Computed values

Crystal; Symmetry; Case; Functional; Remark; Result
CsCuZnTe2; I-4m2; -; r2SCAN; -; cell volume per atom 30.1 A^3/atom
Ga2SbS2; P-3; -; HSE06; -; calculated energy band gap 0.31 eV
Hf2ZrTa2FeOs6Ir3Al5; P1; -; r2SCAN; -; B_0 251 GPa
AgMg6GaSe8; P-42m; -; r2SCAN; -; E_form -1.23 eV atom⁻¹
Fe5Ir4Al; Cmmm; -; r2SCAN; -; net magnetic moment μ 1.87 μB per atom
Co2HfGa (110) surface; Fm-3m; -; r2SCAN; on (110), N next to Hf, H to Co and Hf; "DFT-r2SCAN reaction barrier for NH3 dissociation from the adsorbed molecular precursor 0.78 eV; TS energy for NH3 bond scission calculated with the r2SCAN meta-GGA -0.47 eV"
SbAsS3 (001) surface; Pnma; -; r2SCAN+rVV10; -; ionization potential (IP) 5.70 eV
YFe11Si; P4/nmm; -; r2SCAN; -; "rigidity modulus 43 GPa; E 115 GPa"
Ta6WFe6; R-3m; (20-25) surface; r2SCAN; -; surface energy γ 3.00 J m-2
W2Re3O2N8H5; Cm; -; r2SCAN+rVV10; -; "rigidity modulus 56 GPa; E 151 GPa"
K40Cu7PO16Se8; Fmm2; -; r2SCAN; -; calculated band gap in the presence of spin-orbit coupling 0.49 eV
BaRu2Ga9; P6/mmm; (20-21) surface, slab: large; RPBE; -; RPBE ΔE_ads(*O) -0.64 eV
MnFe3Al2; Cmmm; -; r2SCAN; -; "rigidity modulus 66 GPa; E 170 GPa"
Cs5K24; I-43m; -; r2SCAN; -; E_form 0.01 eV atom⁻¹
CuP2O6; C2/c; (100) surface; r2SCAN+U+rVV10; -; surface energy γ 0.86 J m-2
LiPd; Pnma; -; r2SCAN; -; net magnetic moment μ 0.00 μB per atom